Ni3GeTe2, two-dimensional (2D) nanosheet
functional: rVV10
ΔH_f: -0.11 eV per atom